| Crystal | Space group | Case | Method | Remark | Result |
|---|---|---|---|---|---|
| D022 NbPd3 | I4/mmm | - | GGA-PBEsol | - | density of electronic states g(E) within roughly 0.2 eV on either side of the Fermi level 0.465 states/eV per atom; average electron speed at the Fermi level 4.591 10⁵ m/s; intraband plasma energy for polarisation parallel to the basal plane 4.806 eV; bare c-axis plasma frequency ω$_p$,c 3.694 eV; resistivity–mean free path product in the basal plane 11.65 10⁻¹⁶ Ω m²; ρλ along the c-axis 17.99 10⁻¹⁶ Ω m² |
| cubic Laves phase ZrV$_2$ | - | lattice fixed to that of ZrMo$_2$ | PBE+rVV10L | - | density of electronic states g(E) within roughly 0.2 eV on either side of the Fermi level 2.635 states/eV per atom |
| L12 Au$_3$Ag | - | - | GGA-PBE | doubtful | density of electronic states g(E) within roughly 0.2 eV on either side of the Fermi level 0.330 states/eV per atom |
| HfRuPtSi$_2$ | #119 | - | r²SCAN | - | density of electronic states g(E) within roughly 0.2 eV on either side of the Fermi level 0.329 states/eV per atom |
| Hf$_2$Pd | #139 | +0.5% biaxial strain parallel to (001) | r²SCAN | - | density of electronic states g(E) within roughly 0.2 eV on either side of the Fermi level 0.577 states/eV per atom; average electron speed at the Fermi level 5.021 10⁵ m/s; Drude plasma energy ħω_p averaged over directions 4.756 eV; intraband plasma energy for polarisation parallel to the basal plane 4.851 eV; bare c-axis plasma frequency ω$_p$,c 4.559 eV; bulk resistivity × MFP, directional mean 12.26 10⁻¹⁶ Ω m² |
| AuGa2 | Fm-3m | -1.5% uniaxial strain along [001] | PBE+D4 | - | density of electronic states g(E) within roughly 0.2 eV on either side of the Fermi level 0.310 states/eV per atom; average electron speed at the Fermi level 11.07 10⁵ m/s; energy relative to the unstrained structure 0.684 meV/atom; axial stress under uniaxial loading (tensile positive) -0.773 GPa |
| NbVC | #156 | - | GGA-PBEsol | - | density of electronic states g(E) within roughly 0.2 eV on either side of the Fermi level 0.593 states/eV per atom; average electron speed at the Fermi level 2.362 10⁵ m/s; second-order elastic constant C$_{11}$ 428.6 GPa; second-order elastic constant C$_{12}$ 145.6 GPa; second-order elastic constant C$_{13}$ 124.8 GPa; second-order elastic constant C$_{33}$ 420.3 GPa |
| NbTaC$_2$ | #166 | lattice fixed to that of ZrTaC$_2$ | GGA-PBEsol | - | density of electronic states g(E) within roughly 0.2 eV on either side of the Fermi level 0.369 states/eV per atom; average electron speed at the Fermi level 7.035 10⁵ m/s |
| hexagonal close-packed Y | - | - | AM05 | - | density of electronic states g(E) within roughly 0.2 eV on either side of the Fermi level 1.952 states/eV per atom; average electron speed at the Fermi level 2.584 10⁵ m/s |
| rocksalt HfC | #225 | +0.5% biaxial strain parallel to (110) | r²SCAN | - | density of electronic states g(E) within roughly 0.2 eV on either side of the Fermi level 0.122 states/eV per atom; Drude plasma energy ħω_p averaged over directions 3.671 eV; bulk resistivity × MFP, directional mean 28.14 10⁻¹⁶ Ω m²; energy relative to the unstrained structure 1.104 meV/atom; avg. in-plane stress (+ = tension) 2.795 GPa |
| hexagonal ReB$_2$ | - | - | GGA-PBEsol | - | density of electronic states g(E) within roughly 0.2 eV on either side of the Fermi level 0.210 states/eV per atom; Drude plasma energy ħω_p averaged over directions 6.132 eV; intraband plasma energy for polarisation parallel to the basal plane 4.560 eV; bare c-axis plasma frequency ω$_p$,c 8.439 eV; bulk resistivity × MFP, directional mean 10.81 10⁻¹⁶ Ω m²; resistivity–mean free path product in the basal plane 17.31 10⁻¹⁶ Ω m² |
| Be | #194 | - | r²SCAN | - | density of electronic states g(E) within roughly 0.2 eV on either side of the Fermi level 0.064 states/eV per atom; Drude plasma energy ħω_p averaged over directions 5.998 eV; intraband plasma energy for polarisation parallel to the basal plane 6.395 eV; bare c-axis plasma frequency ω$_p$,c 5.114 eV; bulk resistivity × MFP, directional mean 18.45 10⁻¹⁶ Ω m²; resistivity–mean free path product in the basal plane 16.73 10⁻¹⁶ Ω m² |
| CsCl-type LuMg | - | - | r²SCAN+SOC | - | density of electronic states g(E) within roughly 0.2 eV on either side of the Fermi level 0.944 states/eV per atom; average electron speed at the Fermi level 4.320 10⁵ m/s |
| LiHg | #221 | lattice fixed to that of LiAg | DFT-LDA | - | density of electronic states g(E) within roughly 0.2 eV on either side of the Fermi level 0.250 states/eV per atom; average electron speed at the Fermi level 13.58 10⁵ m/s |
| NbTaMo$_2$ | #225 | lattice fixed to that of NbWMo$_2$ | LAK | - | density of electronic states g(E) within roughly 0.2 eV on either side of the Fermi level 0.613 states/eV per atom; average electron speed at the Fermi level 7.494 10⁵ m/s |
| Al$_3$N$_2$P | #156 | - | r²SCAN+D3(BJ) | - | density of electronic states g(E) within roughly 0.2 eV on either side of the Fermi level 0.101 states/eV per atom; Drude plasma energy ħω_p averaged over directions 2.286 eV; intraband plasma energy for polarisation parallel to the basal plane 2.459 eV; bare c-axis plasma frequency ω$_p$,c 1.890 eV; bulk resistivity × MFP, directional mean 48.84 10⁻¹⁶ Ω m²; resistivity–mean free path product in the basal plane 41.25 10⁻¹⁶ Ω m² |
| trigonal BaSi$_2$ | - | - | r²SCAN | - | density of electronic states g(E) within roughly 0.2 eV on either side of the Fermi level 0.288 states/eV per atom; average electron speed at the Fermi level 5.861 10⁵ m/s; Drude plasma energy ħω_p averaged over directions 3.468 eV; intraband plasma energy for polarisation parallel to the basal plane 3.697 eV; bare c-axis plasma frequency ω$_p$,c 2.956 eV; bulk resistivity × MFP, directional mean 27.48 10⁻¹⁶ Ω m² |
| B2 CoAl | Pm-3m | - | AM05 | - | density of electronic states g(E) within roughly 0.2 eV on either side of the Fermi level 0.418 states/eV per atom; average electron speed at the Fermi level 3.285 10⁵ m/s; Drude plasma energy ħω_p averaged over directions 4.061 eV; bulk resistivity × MFP, directional mean 16.80 10⁻¹⁶ Ω m² |
| Ta$_2$VTiC$_2$ | #156 | - | optB88-vdW | - | density of electronic states g(E) within roughly 0.2 eV on either side of the Fermi level 0.628 states/eV per atom |
| RbBi$_2$ | #227 | lattice fixed to that of KBi$_2$ | SCAN | doubtful | density of electronic states g(E) within roughly 0.2 eV on either side of the Fermi level 0.277 states/eV per atom |
| Ag$_3$Al | #225 | - | DFT-LDA | - | density of electronic states g(E) within roughly 0.2 eV on either side of the Fermi level 0.265 states/eV per atom; average electron speed at the Fermi level 13.39 10⁵ m/s |
| rocksalt YSb | #225 | - | GGA-PBEsol | - | density of electronic states g(E) within roughly 0.2 eV on either side of the Fermi level 0.148 states/eV per atom; Drude plasma energy ħω_p averaged over directions 2.717 eV; bulk resistivity × MFP, directional mean 50.04 10⁻¹⁶ Ω m² |
| L12 ScPd$_3$ | - | - | DFT-LDA | - | density of electronic states g(E) within roughly 0.2 eV on either side of the Fermi level 0.691 states/eV per atom; average electron speed at the Fermi level 3.679 10⁵ m/s |
| niggliite (PtSn) | - | -3.6% biaxial strain parallel to (0001) | GGA-PBE | - | density of electronic states g(E) within roughly 0.2 eV on either side of the Fermi level 0.420 states/eV per atom; average electron speed at the Fermi level 8.215 10⁵ m/s; energy relative to the unstrained structure 41.66 meV/atom; avg. in-plane stress (+ = tension) -8.660 GPa |
| Pd3Lu | Pm-3m | - | DFT-LDA | - | density of electronic states g(E) within roughly 0.2 eV on either side of the Fermi level 0.630 states/eV per atom; average electron speed at the Fermi level 3.925 10⁵ m/s; Voigt–Reuss–Hill shear modulus 72.07 GPa; Young's modulus (Voigt–Reuss–Hill average) 190.1 GPa; second-order elastic constant C$_{11}$ 237.6 GPa; second-order elastic constant C$_{12}$ 143.1 GPa |
| NiCuSn2 | P-3m1 | - | r²SCAN | - | density of electronic states g(E) within roughly 0.2 eV on either side of the Fermi level 0.368 states/eV per atom; average electron speed at the Fermi level 9.026 10⁵ m/s; Drude plasma energy ħω_p averaged over directions 7.122 eV; intraband plasma energy for polarisation parallel to the basal plane 7.654 eV; bare c-axis plasma frequency ω$_p$,c 5.917 eV; bulk resistivity × MFP, directional mean 9.538 10⁻¹⁶ Ω m² |
| TiPd$_2$ | #139 | - | GGA-PBEsol | - | density of electronic states g(E) within roughly 0.2 eV on either side of the Fermi level 0.673 states/eV per atom; average electron speed at the Fermi level 3.370 10⁵ m/s |
| hexagonal NbB$_2$ | - | - | rev-vdW-DF2 | - | density of electronic states g(E) within roughly 0.2 eV on either side of the Fermi level 0.345 states/eV per atom; average electron speed at the Fermi level 8.190 10⁵ m/s |
| Fe2P-type Pd$_2$Si | - | - | SCAN | - | density of electronic states g(E) within roughly 0.2 eV on either side of the Fermi level 0.213 states/eV per atom |
| HfMoN2 | P-6m2 | - | WC | - | density of electronic states g(E) within roughly 0.2 eV on either side of the Fermi level 0.610 states/eV per atom; average electron speed at the Fermi level 2.916 10⁵ m/s |
| HgInO$_2$ | #194 | - | GGA-PBE | - | density of electronic states g(E) within roughly 0.2 eV on either side of the Fermi level 0.374 states/eV per atom |
| AgCu$_2$Sn | #187 | - | rev-vdW-DF2 | - | density of electronic states g(E) within roughly 0.2 eV on either side of the Fermi level 0.424 states/eV per atom; average electron speed at the Fermi level 9.168 10⁵ m/s |